crystal & symmetry & method & electrons' distance to the next band at their edge [eV] & holes' least distance to the next band, among the states near their edge [eV] & hole mass in the lightest direction [mₑ] & hole mass in the heaviest direction [mₑ] & distance from the holes' edge to the other spin's [eV] & holes' distance to the next band at their edge [eV] & experiment \\
\hline
HgSn(BO3)2 & R-3 & r2SCAN+rVV10 & 3.49 & 0.27 & 1.51 & 4.30 & 0.00 & 0.66 & - \\
SiC & Pbam & r2SCAN meta-GGA & 1.65 & 0.01 & 0.51 & 1.77 & 0.00 & 0.06 & SiC (α, P63mc): hole mass 1 m_e (weighted average) \\
Ag2BeSiSe4 & I-4 & r2SCAN meta-GGA & 0.71 & 0.24 & 0.96 & 1.39 & 0.00 & 0.30 & - \\
LiCuAl₂S₄ & I4̄ & r2SCAN meta-GGA & 0.34 & 0.00 & 4.99 & 8.91 & 0.00 & 0.08 & - \\
PbGaF7 & P21 & r2SCAN+rVV10 & 2.40 & 0.00 & 10.78 & 22.91 & 0.00 & 0.00 & - \\